Calculated properties

Formula & Space group & Case & Method & Remark & Result \\
\hline
the reaction Al(C2H5)Cl2* → Al(C2H5)Cl* + Cl* on Al-terminated Al3Ti(110) & - & - & optB88-vdW//rev-vdW-DF2 & the same calculation in rev-vdW-DF2 missed its lab check; the top lies below the separated reactants or products & forward activation barrier from the adsorbed reactant 0.21 eV; TS energy vs. gas-phase reactant -1.61 eV \\
clean Si0.75Ge0.25(001)-2×1 & - & band of the symmetric Ge-H stretch of GeH3 bonded to Si (one mode per cell) at the reacting site after the step GeH4(g) → GeH3* + H* (at the two atoms of one dimer (bare Si and bare Si)), 2.4 nm² cell & rev-vdW-DF2 & the product may have lower forms & average interatomic distance in the bonds that stretch 1.546 Å \\
V_O + H near the interface of a-Al2O3 on a-InGa3Zn2O8 & - & 1.1 Å into the amorphous InGa3Zn2O8 from interface 1 & HSE06 & one site in one model; a metastable level; the glass itself may hold the carrier; the passivant doesn't stay bonded at the defect; includes a wider rearrangement of the stack; this method missed its lab check & E(+2/+1) − EV, with EV of amorphous InGa3Zn2O8 2.54 eV \\
Zr⁻ production from gas-phase ZrI by electron attachment with I atom loss & - & - & ωB97M-V//ωB97X-D3(BJ) & not checked against measurements; includes a large, rough spin-orbit shift; a ground state's spin is unsure; an atom's spin-orbit lowering may be too small & Eth (thermochemical, 0 K) 2.82 eV \\
gas-phase CoF4 fragmenting into CoF3 and atomic fluorine & - & - & CCSD(T)//ωB97X-D3(BJ) & not checked against measurements; some of this molecule's thresholds have a large triples correction & dissociation energy at 0 K 1.72 eV \\
Si2ON2 & Cmc21 & Li on Si's site & r2SCAN & - & nearest-neighbor Li-O distance (charge state -1) 1.72 Å; off-centre displacement of the Li atom at charge -1 0.20 Å; nearest-neighbor Li-O distance (charge state -2) 1.74 Å; off-centre displacement of the Li atom at charge -2 0.24 Å; nearest-neighbor Li-O distance (charge state -3) 1.78 Å; off-centre displacement of the Li atom at charge -3 0.11 Å \\
amorphous form of InGaZnO4 & - & In atom (bonded to 4 O; to 5 O without the defect; 2.80 Å from the defect) at an O vacancy holding one H (charge +1; as H on metal; the missing O was bonded to 2 In, 1 Ga and 1 Zn; nearest metals Ga at 1.7 Å, In at 2.4 Å, Zn at 2.6 Å, In at 2.8 Å and Zn at 3.2 Å) & r2SCAN & not checked against measurements; a learned potential made the glass; without the cell's charged background, about 0.2 eV higher per unit of positive charge; with the core hole its sign may differ & initial-state In 1s core-level binding energy shift relative to the In average in the defect-free film -0.21 eV; change in the atom's initial-state In 1s binding energy on introducing the defect 0.03 eV \\
gaseous TiCpBr2⁻ & - & triplet, anion of: dibromo(cyclopentadienyl)titanium & ωB97X-D3(BJ) & - & Hirshfeld charge on Ti 0.14 e; total Hirshfeld charge of the cyclopentadienyl group -0.32 e; Hirshfeld atomic charge of each Br -0.41 e; Ti Hirshfeld spin population 1.73; Hirshfeld spin population ρs(Cp) 0.18; Hirshfeld atomic spin population of each Br 0.05 \\
InAs & - & Zn_In, charge -1 & r2SCAN & the host's gap nearly or wholly closes in this functional & direction-independent on-site spring constant k of zinc 5.4 eV/Å² \\
a free-standing (010) film of 6 cation layers cut from polar orthorhombic (Pca21) Hf0.5Zr0.5O2 & - & polar axis c, Hf and Zr in alternate planes, at -3% biaxial strain, bare & PBEsol on r2SCAN+rVV10 geometries & not checked against measurements & surface energy σ (mean of both faces, relative to the equally strained crystal) 1.89 J/m2; E_rel (ref. bulk m-phase, P21/c, at zero strain) 618.2 meV per cation; E_rel of the parent bulk at equal strain (ref. unstrained bulk m-phase, P21/c) 125.9 meV per cation; magnitude of the vacuum potential step across the slab 0.00 eV \\
gas-phase dissociative electron attachment e⁻ + NEt2 → NEt⁻ + C2H5 & - & parent molecule: diethylaminyl radical & B2GP-PLYP-D3(BJ)//ωB97X-D3(BJ) & not checked against measurements & Eth (thermochemical, 0 K) 2.85 eV \\
anatase (TiO2) & - & Y_Ti, charge +1, spin 1, about D2d symmetry, nucleus: O with 3 Ti at 1.92 to 1.99 Å, 2.68 Å from the atom with the most spin, mean of 8 alike & PBEsol on HSE06 geometries & a lower, rearranged state exists & ¹⁷O A_iso -3.85 MHz; oxygen-17 anisotropic hyperfine constant b, defined by A∥ = a + 2b -4.99 MHz; spin density integrated over the atom's Voronoi cell 0.063 electrons \\